Relaxed structures from a DFT study of In at the Σ11 (113)[1-10] symmetric tilt grain boundary in bcc Mo

They can include metastable forms and reference structures, such as a clean host or a free molecule. Learned potentials proposed many of the starting structures, and made any amorphous part.

A periodic cell (InMo167), relaxed in r2SCAN with the first 24 atoms held:
168
Lattice="6.6838 7.3892 0 -6.6838 7.3892 0 0 0 27.1508" pbc="T T T"
Mo -1.114 4.393 0.204
Mo 3.342 4.393 0.204
Mo -5.57 7.175 0.159
Mo -1.114 7.175 0.159
Mo 3.342 7.175 0.159
Mo 1.114 11.782 0.204
Mo -1.114 1.754 0.411
Mo -3.342 9.143 0.411
Mo 1.114 9.143 0.411
Mo -3.342 6.43 1.465
Mo 1.114 6.43 1.465
Mo 5.57 6.43 1.465
Mo -3.342 3.718 1.669
Mo 1.114 3.717 1.669
Mo -1.114 11.107 1.669
Mo -5.57 8.432 25.178
Mo -1.114 8.432 25.178
Mo 3.342 8.432 25.178
Mo 1.114 3.627 25.896
Mo -1.114 11.016 25.896
Mo 3.342 11.016 25.896
Mo -3.342 6.364 26.037
Mo 1.114 6.364 26.037
Mo 5.57 6.364 26.037
Mo -5.57 8.519 2.284
Mo -1.113 8.52 2.283
Mo 3.342 8.519 2.284
Mo -1.115 5.719 2.751
Mo 3.341 5.719 2.75
Mo 1.114 13.109 2.751
Mo -1.115 3.077 3.084
Mo -3.342 10.466 3.085
Mo 1.113 10.466 3.085
Mo -3.341 7.795 3.655
Mo 1.114 7.795 3.655
Mo 5.57 7.795 3.657
Mo -3.342 5.049 4.145
Mo 1.114 5.049 4.145
Mo -1.114 12.438 4.144
Mo 1.115 2.409 4.57
Mo -1.113 9.798 4.571
Mo 3.343 9.799 4.57
Mo -5.569 7.093 5.071
Mo -1.113 7.094 5.068
Mo 3.343 7.093 5.071
Mo -1.113 4.407 5.547
Mo 3.343 4.407 5.545
Mo 1.115 11.796 5.546
Mo -1.113 1.741 5.99
Mo -3.341 9.13 5.994
Mo 1.115 9.13 5.994
Mo -3.341 6.434 6.48
Mo 1.117 6.434 6.48
Mo 5.572 6.432 6.478
Mo -3.34 3.741 6.967
Mo 1.115 3.741 6.967
Mo -1.113 11.13 6.963
Mo -5.57 8.447 7.442
Mo -1.112 8.445 7.445
Mo 3.345 8.448 7.442
Mo -1.112 5.748 7.921
Mo 3.343 5.744 7.925
Mo 1.116 13.133 7.926
Mo -1.111 3.08 8.387
Mo -3.338 10.467 8.382
Mo 1.115 10.466 8.383
Mo -3.34 7.792 8.839
Mo 1.115 7.792 8.84
Mo 5.572 7.792 8.834
Mo -3.343 5.071 9.347
Mo 1.119 5.071 9.347
Mo -1.112 12.462 9.35
Mo 1.122 2.443 9.803
Mo -1.112 9.832 9.796
Mo 3.339 9.833 9.802
Mo -5.558 7.078 10.243
Mo -1.112 7.069 10.248
Mo 3.335 7.079 10.243
Mo -1.111 4.398 10.845
Mo 3.351 4.409 10.886
Mo 1.111 11.797 10.884
Mo -1.111 1.741 11.177
Mo -3.338 9.16 11.176
Mo 1.116 9.16 11.177
Mo 5.573 6.344 11.574
Mo -3.367 6.356 11.588
Mo 1.143 6.355 11.588
Mo -3.337 3.744 12.306
Mo 1.113 3.743 12.306
Mo -1.112 11.146 12.32
Mo -5.569 8.398 12.455
Mo -1.111 8.435 12.456
Mo 3.346 8.398 12.455
In -1.11 5.623 13.748
Mo 5.572 7.536 13.736
Mo -3.371 7.65 13.748
Mo 1.149 7.652 13.747
Mo -1.113 2.807 13.766
Mo -3.341 10.386 13.768
Mo 1.116 10.386 13.768
Mo 3.32 5.607 13.92
Mo 1.138 12.996 13.913
Mo -5.568 8.366 15.045
Mo 3.348 8.366 15.045
Mo -1.11 8.383 15.06
Mo -3.327 3.689 15.231
Mo 1.103 3.691 15.231
Mo -1.111 11.079 15.232
Mo -3.356 6.302 15.909
Mo 1.132 6.301 15.908
Mo 5.572 6.287 15.901
Mo -1.111 1.672 16.339
Mo -3.342 9.097 16.34
Mo 1.119 9.097 16.34
Mo -1.111 4.338 16.678
Mo 3.348 4.337 16.653
Mo 1.114 11.726 16.653
Mo -5.555 7.005 17.245
Mo 3.332 7.005 17.244
Mo -1.112 7.004 17.262
Mo 1.118 2.366 17.72
Mo -1.111 9.753 17.731
Mo 3.344 9.755 17.721
Mo -3.342 4.998 18.166
Mo 1.118 4.999 18.167
Mo -1.112 12.391 18.157
Mo -3.342 7.713 18.671
Mo 1.119 7.713 18.672
Mo 5.572 7.71 18.671
Mo -1.112 3.002 19.131
Mo -3.339 10.39 19.136
Mo 1.115 10.391 19.136
Mo -1.112 5.667 19.591
Mo 3.344 5.663 19.582
Mo 1.116 13.052 19.582
Mo -5.572 8.362 20.065
Mo -1.112 8.362 20.069
Mo 3.347 8.362 20.065
Mo 1.116 3.66 20.552
Mo 3.344 11.05 20.552
Mo -1.112 11.051 20.554
Mo -3.343 6.346 21.033
Mo 1.117 6.346 21.034
Mo 5.571 6.343 21.032
Mo -1.112 1.658 21.524
Mo -3.34 9.047 21.521
Mo 1.116 9.047 21.521
Mo -1.113 4.32 21.971
Mo 3.342 4.321 21.973
Mo 1.115 11.71 21.973
Mo -5.569 6.995 22.43
Mo -1.112 6.995 22.434
Mo 3.343 6.995 22.43
Mo 1.115 2.323 22.94
Mo -1.113 9.713 22.941
Mo 3.344 9.712 22.94
Mo -3.343 4.946 23.388
Mo 1.115 4.947 23.387
Mo -1.114 12.338 23.387
Mo -3.342 7.704 23.835
Mo 1.114 7.705 23.835
Mo 5.57 7.705 23.834
Mo -1.114 2.983 24.476
Mo -3.342 10.371 24.474
Mo 1.113 10.372 24.475
Mo -1.113 5.626 24.768
Mo 3.343 5.627 24.768
Mo 1.115 13.016 24.769

A periodic cell (InMo167), relaxed in r2SCAN with the first 24 atoms held:
168
Lattice="6.6838 7.3892 0 -6.6838 7.3892 0 0 0 27.1508" pbc="T T T"
Mo -1.114 4.393 0.204
Mo 3.342 4.393 0.204
Mo -5.57 7.175 0.159
Mo -1.114 7.175 0.159
Mo 3.342 7.175 0.159
Mo 1.114 11.782 0.204
Mo -1.114 1.754 0.411
Mo -3.342 9.143 0.411
Mo 1.114 9.143 0.411
Mo -3.342 6.43 1.465
Mo 1.114 6.43 1.465
Mo 5.57 6.43 1.465
Mo -3.342 3.718 1.669
Mo 1.114 3.717 1.669
Mo -1.114 11.107 1.669
Mo -5.57 8.432 25.178
Mo -1.114 8.432 25.178
Mo 3.342 8.432 25.178
Mo 1.114 3.627 25.896
Mo -1.114 11.016 25.896
Mo 3.342 11.016 25.896
Mo -3.342 6.364 26.037
Mo 1.114 6.364 26.037
Mo 5.57 6.364 26.037
Mo -5.569 8.529 2.277
Mo -1.114 8.526 2.279
Mo 3.342 8.527 2.279
Mo -1.114 5.729 2.75
Mo 3.341 5.728 2.75
Mo 1.113 13.119 2.751
Mo -1.115 3.087 3.084
Mo -3.343 10.476 3.084
Mo 1.113 10.477 3.082
Mo -3.342 7.808 3.656
Mo 1.115 7.809 3.653
Mo 5.57 7.808 3.656
Mo -3.341 5.063 4.144
Mo 1.114 5.064 4.144
Mo -1.116 12.452 4.144
Mo 1.115 2.426 4.572
Mo -1.114 9.817 4.568
Mo 3.344 9.816 4.568
Mo -5.57 7.112 5.062
Mo -1.114 7.115 5.066
Mo 3.343 7.115 5.066
Mo -1.114 4.431 5.546
Mo 3.343 4.431 5.546
Mo 1.115 11.818 5.546
Mo -1.11 1.764 5.995
Mo -3.345 9.153 5.995
Mo 1.115 9.156 5.985
Mo -3.344 6.46 6.486
Mo 1.116 6.458 6.482
Mo 5.576 6.46 6.485
Mo -3.338 3.768 6.966
Mo 1.116 3.773 6.964
Mo -1.116 11.157 6.966
Mo -5.568 8.479 7.441
Mo -1.114 8.48 7.436
Mo 3.345 8.479 7.436
Mo -1.113 5.784 7.913
Mo 3.345 5.784 7.913
Mo 1.115 13.17 7.921
Mo -1.113 3.112 8.38
Mo -3.337 10.502 8.38
Mo 1.117 10.501 8.386
Mo -3.335 7.823 8.843
Mo 1.117 7.84 8.82
Mo 5.566 7.823 8.844
Mo -3.344 5.106 9.348
Mo 1.116 5.109 9.345
Mo -1.108 12.496 9.348
Mo 1.116 2.456 9.778
Mo -1.106 9.868 9.803
Mo 3.338 9.868 9.804
Mo -5.567 7.109 10.248
Mo -1.119 7.137 10.237
Mo 3.353 7.137 10.238
Mo -1.161 4.472 10.822
Mo 3.395 4.471 10.823
Mo 1.117 11.83 10.895
Mo -1.088 1.82 11.196
Mo -3.361 9.208 11.196
Mo 1.117 9.199 11.184
Mo 1.117 6.47 11.538
Mo -3.345 6.374 11.594
Mo 5.578 6.374 11.594
Mo -3.349 3.798 12.325
Mo -1.101 11.186 12.324
In 1.115 3.864 12.439
Mo -5.568 8.364 12.473
Mo -1.127 8.443 12.457
Mo 3.361 8.445 12.458
Mo -3.341 7.614 13.73
Mo 1.119 7.631 13.712
Mo 5.576 7.612 13.729
Mo 1.115 10.39 13.784
Mo -1.194 2.971 13.853
Mo -3.259 10.358 13.852
Mo 1.114 13.026 14.034
Mo -1.131 5.644 14.123
Mo 3.366 5.644 14.119
Mo -1.099 8.33 15.045
Mo 3.335 8.331 15.047
Mo -5.566 8.336 15.066
Mo 1.118 3.636 15.309
Mo -1.096 11.042 15.263
Mo 3.329 11.043 15.264
Mo 1.116 6.242 15.845
Mo -3.335 6.249 15.863
Mo 5.568 6.248 15.863
Mo -1.124 1.646 16.344
Mo -3.326 9.035 16.344
Mo 1.117 9.036 16.345
Mo -1.113 4.297 16.701
Mo 3.347 4.297 16.702
Mo 1.117 11.689 16.687
Mo 3.341 6.967 17.25
Mo -5.568 6.972 17.253
Mo -1.108 6.967 17.25
Mo 1.117 2.324 17.739
Mo -1.106 9.707 17.739
Mo 3.341 9.708 17.74
Mo -3.342 4.963 18.159
Mo 1.116 4.964 18.165
Mo -1.111 12.352 18.159
Mo -3.341 7.667 18.663
Mo 1.116 7.663 18.659
Mo 5.572 7.667 18.663
Mo -1.113 2.966 19.142
Mo -3.338 10.356 19.142
Mo 1.116 10.357 19.14
Mo -1.113 5.635 19.591
Mo 3.344 5.635 19.592
Mo 1.116 13.025 19.591
Mo -5.569 8.331 20.078
Mo -1.111 8.33 20.076
Mo 3.341 8.33 20.076
Mo 1.115 3.633 20.559
Mo -1.111 11.023 20.559
Mo 3.343 11.024 20.559
Mo -3.34 6.318 21.033
Mo 1.115 6.317 21.036
Mo 5.57 6.318 21.032
Mo -1.113 1.632 21.52
Mo -3.339 9.021 21.52
Mo 1.116 9.02 21.518
Mo -1.115 4.299 21.978
Mo 3.343 4.299 21.978
Mo 1.114 11.688 21.977
Mo -5.569 6.978 22.434
Mo -1.112 6.976 22.435
Mo 3.343 6.976 22.435
Mo 1.115 2.309 22.945
Mo -1.113 9.698 22.944
Mo 3.343 9.698 22.943
Mo -3.342 4.934 23.391
Mo 1.114 4.933 23.391
Mo -1.115 12.323 23.39
Mo -3.341 7.691 23.833
Mo 1.114 7.692 23.834
Mo 5.571 7.691 23.833
Mo -1.115 2.972 24.475
Mo -3.342 10.362 24.475
Mo 1.114 10.362 24.475
Mo -1.113 5.62 24.771
Mo 3.343 5.62 24.771
Mo 1.115 13.009 24.771

A periodic cell (InMo167), relaxed in r2SCAN with the first 24 atoms held:
168
Lattice="6.6838 7.3892 0 -6.6838 7.3892 0 0 0 27.1508" pbc="T T T"
Mo -1.114 4.393 0.204
Mo 3.342 4.393 0.204
Mo -5.57 7.175 0.159
Mo -1.114 7.175 0.159
Mo 3.342 7.175 0.159
Mo 1.114 11.782 0.204
Mo -1.114 1.754 0.411
Mo -3.342 9.143 0.411
Mo 1.114 9.143 0.411
Mo -3.342 6.43 1.465
Mo 1.114 6.43 1.465
Mo 5.57 6.43 1.465
Mo -3.342 3.718 1.669
Mo 1.114 3.717 1.669
Mo -1.114 11.107 1.669
Mo -5.57 8.432 25.178
Mo -1.114 8.432 25.178
Mo 3.342 8.432 25.178
Mo 1.114 3.627 25.896
Mo -1.114 11.016 25.896
Mo 3.342 11.016 25.896
Mo -3.342 6.364 26.037
Mo 1.114 6.364 26.037
Mo 5.57 6.364 26.037
Mo -5.568 8.525 2.285
Mo -1.114 8.524 2.284
Mo 3.341 8.525 2.284
Mo -1.114 5.728 2.747
Mo 3.341 5.727 2.752
Mo 1.113 13.116 2.752
Mo -1.115 3.085 3.095
Mo -3.342 10.476 3.086
Mo 1.113 10.476 3.086
Mo 5.57 7.809 3.646
Mo -3.342 7.808 3.654
Mo 1.114 7.809 3.653
Mo -3.343 5.065 4.145
Mo 1.115 5.065 4.146
Mo -1.114 12.451 4.148
Mo 1.112 2.424 4.575
Mo -1.114 9.818 4.567
Mo 3.345 9.814 4.575
Mo -5.574 7.111 5.078
Mo -1.114 7.107 5.074
Mo 3.347 7.111 5.077
Mo -1.114 4.428 5.541
Mo 3.34 4.425 5.551
Mo 1.116 11.814 5.551
Mo -1.114 1.76 6.007
Mo -3.342 9.15 5.992
Mo 1.115 9.15 5.993
Mo -3.343 6.459 6.474
Mo 1.117 6.46 6.474
Mo 5.571 6.461 6.476
Mo -3.344 3.764 6.958
Mo 1.118 3.765 6.959
Mo -1.113 11.155 6.975
Mo -1.113 8.484 7.422
Mo 3.341 8.472 7.45
Mo -5.569 8.472 7.45
Mo -1.113 5.763 7.919
Mo 3.343 5.769 7.933
Mo 1.115 13.158 7.932
Mo -1.112 3.101 8.379
Mo -3.341 10.492 8.393
Mo 1.116 10.492 8.393
Mo -3.351 7.832 8.832
Mo 1.125 7.831 8.833
Mo 5.572 7.807 8.848
Mo -3.362 5.112 9.322
Mo 1.136 5.113 9.322
Mo -1.114 12.496 9.357
Mo 1.103 2.484 9.812
Mo -1.112 9.866 9.806
Mo 3.356 9.873 9.811
Mo -5.565 7.103 10.248
Mo 3.34 7.103 10.249
Mo -1.113 7.177 10.192
Mo 3.359 4.422 10.906
Mo 1.101 11.811 10.907
In -1.113 4.527 11.1
Mo -1.114 1.725 11.198
Mo -3.335 9.173 11.188
Mo 1.109 9.173 11.188
Mo -3.349 6.362 11.585
Mo 1.125 6.361 11.585
Mo 5.572 6.353 11.61
Mo -1.112 11.16 12.338
Mo 1.238 3.757 12.407
Mo 3.221 11.146 12.408
Mo -5.557 8.409 12.454
Mo -1.112 8.41 12.458
Mo 3.331 8.409 12.453
Mo -3.349 7.618 13.722
Mo 1.128 7.616 13.722
Mo 5.573 7.632 13.736
Mo -1.113 3.007 13.8
Mo -3.321 10.388 13.8
Mo 1.097 10.388 13.801
Mo 3.356 5.653 14.078
Mo 1.102 13.041 14.078
Mo -1.114 5.661 14.186
Mo -1.11 8.335 15.044
Mo -5.564 8.352 15.04
Mo 3.344 8.352 15.041
Mo 1.125 3.663 15.279
Mo -1.111 11.053 15.272
Mo 3.336 11.052 15.279
Mo -3.345 6.259 15.863
Mo 1.123 6.258 15.863
Mo 5.573 6.257 15.857
Mo -1.111 1.675 16.335
Mo -3.338 9.045 16.345
Mo 1.116 9.045 16.345
Mo -1.11 4.309 16.693
Mo 3.351 4.3 16.683
Mo 1.111 11.69 16.683
Mo -5.571 6.981 17.244
Mo 3.349 6.981 17.243
Mo -1.111 6.981 17.254
Mo 1.118 2.33 17.736
Mo -1.11 9.714 17.737
Mo 3.346 9.72 17.737
Mo -3.342 4.976 18.166
Mo 1.117 4.976 18.166
Mo -1.112 12.365 18.165
Mo -3.341 7.676 18.662
Mo 1.118 7.676 18.662
Mo 5.572 7.675 18.659
Mo -1.111 2.976 19.139
Mo -3.339 10.364 19.139
Mo 1.116 10.364 19.139
Mo -1.112 5.643 19.588
Mo 3.345 5.642 19.586
Mo 1.115 13.032 19.586
Mo -5.569 8.339 20.073
Mo -1.112 8.339 20.077
Mo 3.344 8.339 20.073
Mo 1.116 3.642 20.558
Mo -1.112 11.03 20.556
Mo 3.343 11.031 20.558
Mo -3.342 6.325 21.035
Mo 1.116 6.326 21.034
Mo 5.571 6.326 21.033
Mo -1.112 1.639 21.516
Mo -3.34 9.028 21.519
Mo 1.116 9.028 21.519
Mo -1.113 4.306 21.977
Mo 3.343 4.305 21.977
Mo 1.114 11.695 21.977
Mo -5.569 6.981 22.432
Mo -1.113 6.981 22.433
Mo 3.344 6.981 22.432
Mo 1.115 2.312 22.943
Mo -1.113 9.702 22.944
Mo 3.344 9.702 22.943
Mo -3.343 4.937 23.39
Mo 1.115 4.937 23.389
Mo -1.114 12.326 23.389
Mo -3.342 7.695 23.835
Mo 1.115 7.696 23.834
Mo 5.57 7.695 23.835
Mo -1.115 2.975 24.473
Mo -3.342 10.364 24.475
Mo 1.114 10.363 24.475
Mo -1.113 5.621 24.77
Mo 3.343 5.621 24.77
Mo 1.115 13.01 24.77

A periodic cell (InMo167), relaxed in r2SCAN with the first 24 atoms held:
168
Lattice="6.6838 7.3892 0 -6.6838 7.3892 0 0 0 27.1508" pbc="T T T"
Mo -1.114 4.393 0.204
Mo 3.342 4.393 0.204
Mo -5.57 7.175 0.159
Mo -1.114 7.175 0.159
Mo 3.342 7.175 0.159
Mo 1.114 11.782 0.204
Mo -1.114 1.754 0.411
Mo -3.342 9.143 0.411
Mo 1.114 9.143 0.411
Mo -3.342 6.43 1.465
Mo 1.114 6.43 1.465
Mo 5.57 6.43 1.465
Mo -3.342 3.718 1.669
Mo 1.114 3.717 1.669
Mo -1.114 11.107 1.669
Mo -5.57 8.432 25.178
Mo -1.114 8.432 25.178
Mo 3.342 8.432 25.178
Mo 1.114 3.627 25.896
Mo -1.114 11.016 25.896
Mo 3.342 11.016 25.896
Mo -3.342 6.364 26.037
Mo 1.114 6.364 26.037
Mo 5.57 6.364 26.037
Mo -5.57 8.509 2.287
Mo -1.114 8.509 2.286
Mo 3.343 8.51 2.287
Mo -1.114 5.708 2.749
Mo 3.342 5.708 2.749
Mo 1.113 13.097 2.749
Mo -1.115 3.061 3.085
Mo -3.343 10.45 3.083
Mo 1.113 10.45 3.083
Mo -3.342 7.776 3.659
Mo 1.115 7.776 3.659
Mo 5.57 7.775 3.659
Mo -3.342 5.028 4.142
Mo 1.115 5.028 4.142
Mo -1.114 12.418 4.143
Mo 1.115 2.387 4.567
Mo -1.113 9.776 4.567
Mo 3.342 9.776 4.567
Mo -5.57 7.067 5.07
Mo -1.113 7.066 5.069
Mo 3.343 7.066 5.07
Mo -1.114 4.378 5.541
Mo 3.343 4.378 5.541
Mo 1.113 11.767 5.541
Mo -1.114 1.706 6
Mo -3.342 9.095 5.998
Mo 1.115 9.095 5.998
Mo -3.341 6.396 6.48
Mo 1.117 6.396 6.481
Mo 5.571 6.397 6.482
Mo -3.341 3.704 6.96
Mo 1.116 3.704 6.96
Mo -1.113 11.092 6.962
Mo -5.57 8.402 7.438
Mo -1.113 8.402 7.434
Mo 3.343 8.402 7.438
Mo -1.112 5.703 7.922
Mo 3.344 5.702 7.925
Mo 1.115 13.091 7.924
Mo -1.112 3.032 8.38
Mo -3.339 10.419 8.379
Mo 1.116 10.419 8.379
Mo -3.342 7.731 8.852
Mo 1.117 7.73 8.852
Mo 5.571 7.729 8.855
Mo -3.343 5.025 9.348
Mo 1.117 5.025 9.349
Mo -1.113 12.413 9.351
Mo 1.116 2.378 9.782
Mo -1.112 9.761 9.781
Mo 3.345 9.768 9.781
Mo -5.573 7.027 10.265
Mo -1.112 7.026 10.255
Mo 3.348 7.027 10.265
Mo 3.351 4.341 10.836
Mo -1.111 4.351 10.825
Mo 1.11 11.732 10.836
Mo -1.112 1.713 11.182
Mo -3.338 9.082 11.171
Mo 1.116 9.083 11.171
Mo -3.348 6.294 11.639
Mo 1.124 6.294 11.639
Mo 5.571 6.292 11.648
Mo 1.124 3.694 12.238
Mo -1.112 11.084 12.244
Mo 3.334 11.083 12.236
Mo -5.565 8.38 12.474
Mo -1.112 8.363 12.471
Mo 3.342 8.38 12.473
Mo -1.115 5.666 13.338
Mo 3.355 5.654 13.457
Mo 1.102 13.043 13.456
Mo -1.114 3.009 13.715
Mo -3.32 10.384 13.715
Mo 1.096 10.385 13.714
Mo -3.35 7.61 13.785
Mo 1.128 7.609 13.784
Mo 5.572 7.631 13.771
Mo 1.237 3.719 15.112
Mo -5.557 8.379 15.062
Mo -1.111 8.38 15.056
Mo 3.332 8.379 15.062
Mo 3.22 11.108 15.112
Mo -1.112 11.123 15.18
Mo -3.348 6.319 15.919
Mo 1.124 6.319 15.92
Mo 5.571 6.313 15.894
Mo -1.114 1.68 16.319
Mo -3.335 9.127 16.327
Mo 1.109 9.127 16.327
In -1.113 4.479 16.42
Mo 3.359 4.372 16.61
Mo 1.1 11.761 16.61
Mo -5.565 7.047 17.256
Mo 3.34 7.046 17.256
Mo -1.112 7.122 17.315
Mo 1.107 2.424 17.708
Mo -1.112 9.809 17.713
Mo 3.354 9.813 17.709
Mo -3.365 5.051 18.188
Mo 1.137 5.051 18.189
Mo -1.113 12.437 18.155
Mo 5.572 7.741 18.666
Mo -3.35 7.767 18.682
Mo 1.124 7.766 18.682
Mo -1.113 3.034 19.14
Mo -3.34 10.425 19.126
Mo 1.115 10.426 19.127
Mo -1.113 5.69 19.585
Mo 3.342 5.697 19.574
Mo 1.115 13.086 19.575
Mo -5.568 8.397 20.061
Mo -1.112 8.41 20.089
Mo 3.341 8.397 20.062
Mo -1.113 11.083 20.542
Mo 1.118 3.692 20.558
Mo 3.34 11.082 20.559
Mo -3.343 6.379 21.038
Mo 1.116 6.378 21.039
Mo 5.57 6.381 21.038
Mo -1.113 1.685 21.509
Mo -3.341 9.075 21.524
Mo 1.115 9.075 21.524
Mo -1.114 4.347 21.977
Mo 3.34 4.344 21.966
Mo 1.116 11.733 21.966
Mo -5.574 7.019 22.422
Mo -1.114 7.013 22.426
Mo 3.348 7.018 22.422
Mo 1.113 2.342 22.938
Mo -1.113 9.737 22.946
Mo 3.345 9.732 22.937
Mo -3.343 4.967 23.386
Mo 1.115 4.968 23.386
Mo -1.114 12.353 23.383
Mo -3.342 7.722 23.839
Mo 1.115 7.722 23.839
Mo 5.57 7.723 23.847
Mo -1.114 2.994 24.462
Mo -3.342 10.385 24.474
Mo 1.114 10.385 24.475
Mo -1.113 5.637 24.772
Mo 3.342 5.634 24.766
Mo 1.114 13.024 24.766

A periodic cell (InMo167), relaxed in r2SCAN with the first 24 atoms held:
168
Lattice="6.6838 7.3892 0 -6.6838 7.3892 0 0 0 27.1508" pbc="T T T"
Mo -1.114 4.393 0.204
Mo 3.342 4.393 0.204
Mo -5.57 7.175 0.159
Mo -1.114 7.175 0.159
Mo 3.342 7.175 0.159
Mo 1.114 11.782 0.204
Mo -1.114 1.754 0.411
Mo -3.342 9.143 0.411
Mo 1.114 9.143 0.411
Mo -3.342 6.43 1.465
Mo 1.114 6.43 1.465
Mo 5.57 6.43 1.465
Mo -3.342 3.718 1.669
Mo 1.114 3.717 1.669
Mo -1.114 11.107 1.669
Mo -5.57 8.432 25.178
Mo -1.114 8.432 25.178
Mo 3.342 8.432 25.178
Mo 1.114 3.627 25.896
Mo -1.114 11.016 25.896
Mo 3.342 11.016 25.896
Mo -3.342 6.364 26.037
Mo 1.114 6.364 26.037
Mo 5.57 6.364 26.037
Mo -5.57 8.516 2.284
Mo -1.114 8.517 2.283
Mo 3.341 8.518 2.283
Mo -1.114 5.717 2.749
Mo 3.341 5.717 2.749
Mo 1.114 13.107 2.749
Mo -1.114 3.072 3.084
Mo -3.343 10.461 3.084
Mo 1.113 10.461 3.084
Mo -3.341 7.789 3.657
Mo 1.115 7.788 3.657
Mo 5.57 7.788 3.656
Mo -3.341 5.045 4.143
Mo 1.114 5.043 4.146
Mo -1.114 12.434 4.143
Mo 1.115 2.404 4.567
Mo -1.113 9.793 4.567
Mo 3.343 9.793 4.566
Mo -5.569 7.087 5.07
Mo -1.113 7.087 5.069
Mo 3.343 7.087 5.069
Mo -1.113 4.399 5.543
Mo 3.342 4.4 5.543
Mo 1.114 11.791 5.539
Mo -1.113 1.73 5.998
Mo -3.342 9.12 5.998
Mo 1.115 9.119 5.995
Mo -3.339 6.423 6.481
Mo 1.116 6.421 6.482
Mo 5.57 6.423 6.481
Mo -3.339 3.732 6.958
Mo 1.115 3.729 6.968
Mo -1.114 11.122 6.957
Mo -5.569 8.433 7.439
Mo -1.111 8.432 7.436
Mo 3.342 8.433 7.436
Mo -1.11 5.733 7.924
Mo 3.343 5.734 7.924
Mo 1.116 13.126 7.923
Mo -1.11 3.065 8.38
Mo -3.34 10.453 8.38
Mo 1.117 10.463 8.363
Mo -3.34 7.768 8.85
Mo 1.116 7.766 8.85
Mo 5.572 7.767 8.85
Mo -3.337 5.062 9.351
Mo 1.116 5.057 9.364
Mo -1.115 12.451 9.35
Mo 1.117 2.411 9.794
Mo -1.116 9.812 9.776
Mo 3.35 9.812 9.777
Mo -5.567 7.073 10.262
Mo -1.103 7.067 10.256
Mo 3.337 7.067 10.256
Mo -1.104 4.39 10.847
Mo 3.338 4.39 10.846
Mo 1.118 11.796 10.834
Mo 1.118 9.169 11.128
Mo -1.115 1.736 11.181
Mo -3.334 9.124 11.181
Mo -3.331 6.338 11.626
Mo 5.565 6.337 11.625
Mo 1.116 6.347 11.66
Mo -3.339 3.749 12.254
Mo 1.117 3.732 12.253
Mo -1.112 11.138 12.253
Mo -5.566 8.412 12.486
Mo -1.11 8.434 12.462
Mo 3.346 8.432 12.463
Mo -1.119 5.661 13.44
Mo 3.351 5.661 13.436
Mo 1.116 13.062 13.509
Mo -1.131 2.995 13.724
Mo 1.118 7.827 13.668
Mo -3.32 10.387 13.723
Mo 1.117 10.454 13.71
Mo -3.322 7.609 13.772
Mo 5.558 7.606 13.772
Mo -5.566 8.338 15.067
Mo -1.108 8.386 15.078
Mo 3.343 8.386 15.08
Mo 1.115 3.53 15.17
Mo -3.338 3.737 15.191
Mo -1.111 11.129 15.19
In 1.115 6.21 15.734
Mo -3.324 6.305 15.91
Mo 5.558 6.306 15.911
Mo -1.129 1.707 16.334
Mo -3.321 9.098 16.334
Mo 1.116 9.133 16.339
Mo 3.325 4.349 16.625
Mo -1.092 4.35 16.625
Mo 1.116 11.758 16.614
Mo -5.567 7.027 17.275
Mo -1.136 7.032 17.306
Mo 3.369 7.032 17.305
Mo 1.117 2.357 17.728
Mo -1.113 9.796 17.72
Mo 3.348 9.796 17.72
Mo -3.343 5.011 18.155
Mo 1.114 4.986 18.207
Mo -1.11 12.4 18.154
Mo 1.116 7.718 18.65
Mo -3.327 7.725 18.674
Mo 5.559 7.724 18.675
Mo -1.119 3.01 19.129
Mo -3.333 10.4 19.128
Mo 1.117 10.411 19.138
Mo -1.113 5.675 19.591
Mo 3.344 5.675 19.59
Mo 1.116 13.066 19.573
Mo -5.568 8.383 20.078
Mo -1.11 8.383 20.08
Mo 3.341 8.382 20.08
Mo 1.116 3.666 20.558
Mo -1.11 11.061 20.553
Mo 3.342 11.061 20.553
Mo -3.337 6.354 21.033
Mo 1.115 6.36 21.039
Mo 5.568 6.354 21.033
Mo -1.111 1.665 21.515
Mo -3.341 9.054 21.515
Mo 1.116 9.051 21.508
Mo -1.111 4.328 21.969
Mo 3.34 4.327 21.969
Mo 1.115 11.719 21.974
Mo -5.569 7 22.43
Mo -1.113 7.004 22.43
Mo 3.343 7.004 22.43
Mo -1.112 9.721 22.944
Mo 3.342 9.721 22.944
Mo 1.115 2.331 22.951
Mo -3.343 4.953 23.387
Mo 1.114 4.954 23.383
Mo -1.113 12.343 23.386
Mo -3.341 7.709 23.837
Mo 1.114 7.712 23.839
Mo 5.569 7.709 23.837
Mo -1.114 2.986 24.469
Mo -3.342 10.376 24.469
Mo 1.114 10.375 24.47
Mo -1.113 5.628 24.769
Mo 3.342 5.628 24.768
Mo 1.114 13.018 24.77
